Calculated properties

We ran r²SCAN on KCrAs2S7 (space group C2) and found that its net magnetization is 0.00 μB/atom. When Al5C3N (space group P63mc) is calculated with r²SCAN, the net magnetization is 0.00 μB/atom. We ran HSE on Li4Ti3O8 (space group C2) and found that its theoretical direct gap E$_{g}$^dir is 4.56 eV. When tetragonal CoCu$_{2}$Ba$_{2}$O$_{2}$S$_{2}$ (space group I4/mmm) is calculated with r²SCAN, the mass density is 5.95 g/cm³, the decomposition energy ΔE$_{d}$ (compound minus competing phases) is 90 meV per atom and the cohesive energy is 4.67 eV atom⁻¹. When monoclinic Fe$_{3}$Li$_{4}$F$_{12}$ (space group C2) is calculated with r²SCAN+U, the mass density is 3.58 g/cm³ and the decomposition energy ΔE$_{d}$ (compound minus competing phases) is 16 meV per atom. When KMoF4 (space group Immm) is calculated with r²SCAN, the maximum zone-center phonon frequency without the nonanalytic correction is 565 cm-1. When monoclinic IrTiCaO$_{6}$ (space group P2$_{1}$) is calculated with r²SCAN+rVV10, the maximum local magnetic moment is 0.86 μ_B, the magnetisation μ$_{0M}$ is 0.00 T, the magnitude of the spin polarisation of the Fermi-level density of states is 0.0 % and the FM stabilisation energy against the most favourable competing order is -155 meV per magnetic atom. When Ni3Ta2S8 (space group Fmmm) is calculated with GGA-PBE, the net magnetization is 0.00 μB/atom. We ran r²SCAN on Al2Si2O5F4 (space group P1) and found that its theoretical direct gap E$_{g}$^dir is 7.06 eV. When tetragonal ZnTl$_{4}$Rb$_{4}$Te$_{5}$ (space group I$\bar{4}$) is calculated with r²SCAN+rVV10, the mass density is 5.23 g/cm³, the decomposition energy ΔE$_{d}$ (compound minus competing phases) is 104 meV per atom and the cohesive energy is 2.60 eV atom⁻¹. When monoclinic CuY$_{2}$LiGe$_{2}$ (space group P2$_{1}$/m) is calculated with r²SCAN, the heat of formation is -0.77 eV atom⁻¹. We ran GGA-PBE on Sm2MgGe2 (samarium magnesium germanide) (space group No. 127) and found that its mass density is 6.57 g/cm³, its decomposition energy ΔE$_{d}$ (compound minus competing phases) is -51 meV per atom and its D(E$_{F}$) is 0.37 per eV per atom. When tetragonal SmLaSb (space group I4/mmm) is calculated with r²SCAN, the mass density is 7.40 g/cm³, the decomposition energy ΔE$_{d}$ (compound minus competing phases) is 13 meV per atom and the D(E$_{F}$) is 0.86 per eV per atom. We ran HSEsol on KBa3Sn3Cl13 (space group P3) and found that its theoretical E$_{gap}$ is 4.51 eV. When spinel Ga$_{2}$MnO$_{4}$ is calculated with r²SCAN+U, the mass density is 5.68 g/cm³ and the decomposition energy ΔE$_{d}$ (compound minus competing phases) is -48 meV per atom. When tetragonal TiSi$_{2}$O$_{6}$ (space group I4/mmm) is calculated with GGA-PBE, the net magnetization is 0.00 μB/atom.